Task: estimate the r2SCAN result for MgZn3O4 (Pm).
Answer: energy relative to the Pc ordering 0.210 meV/atom